First-principles data

Q: What does RPBE//r²SCAN+rVV10 give for the reaction CH3* + H* → CH4(g) (recombinative desorption) at an atom of a step's edge and the lower terrace's nearest (Si-CH3 and C-H) on otherwise H-passivated 4H-SiC(000-1) surface with bilayer-high steps (2.62 nm² simulation cell) (remark: not checked against measurements; a state with two lone dangling bonds may have a lower, spin-polarized form)?
A: The reaction energy to the separated products is 2.55 eV, the reaction energy to the adsorbed products, before desorption is 2.62 eV and the product desorption energy is -0.07 eV.

Q: What does PBE0-D3(BJ) on r²SCAN+rVV10 geometries give for the reaction Si-O + NH3 → Si-NH2 + H-O of one molecule with one Si-O bond in amorphous MgSiO3 (at one 1.62 Å bond picked as typical, with the attacked Si bonded to 4 O, and the leaving O to 1 Si and 3 Mg at angles of 80°, 128° and 139° to the bond) (remark: the same calculation in r2SCAN+rVV10 missed its lab check on reaction energies; a learned potential made the glass; other bonds change too; the search is unsure in glasses with a metal; includes a settling of the glass itself; counted from a lower form of the glass)?
A: The reaction energy ΔE referenced to the isolated molecule and the bare glass, negative if favorable is 1.56 eV.